First-principles data

compound, space group, measured, theory, theoretical band gap Eg [eV]
C5H6N2O5, "P-1, no. 2", -, evGW@r2SCAN, 5.92
rubidium bromide (RbBr), "R3m, no. 160", RbBr (Fm-3m): band gap = 7.7 eV (single crystal), HISS, 5.75
Cr6C5, "C2/m, no. 12", -, PBEsol, 0.00
AuIrLaCa, "Amm2, no. 38", -, vdW-DF-cx, 0.00